* tetragonal V₄MoIr₅ (space group P4/mmm): PET-MAD-S 1.6 (machine-learned potential) elastic stiffness coefficient c44 131.2 GPa, Poisson's ratio (Hill) 0.300, longitudinal sound speed in the polycrystalline material 5.217 km s⁻¹, transverse wave speed cT in a polycrystalline solid 2.786 km s⁻¹, ΘD (elastic) 385.4 K
* tetragonal CrOF₃ (space group P4₁), neutral F vacancy (site 2 of 3), 40-atom cell: PBEsol total spin moment per cell 9 Bohr magnetons